Crystal; Symmetry; Method; Result
C15 NbCr2; Fd-3m; BLYP; "spin moment of niobium 0.00 Bohr magnetons; spin moment of chromium 0.00 Bohr magnetons"
C14 Laves phase NbFe2; -; LAK; "spin moment of niobium 0.18 Bohr magnetons; spin moment of iron 2.94 Bohr magnetons"